Compound & Symmetry & System & Functional & Quadrupole coupling eQVzz/h of ²⁷Al [MHz] & Net spin on the atom (in its Voronoi cell) [electrons] \\
\hline
wurtzite AlN & P6$_{3}$mc, No. 186 & complex of a N vacancy and substitutional Zr on the Al site, charge +1, spin 1/2, about Cs symmetry, nucleus: Al with 3 N at 1.86 to 1.90 Å, 2.91 Å from the atom with the most spin & PBEsol on HSE06 geometries & 11.1 & 0.138 \\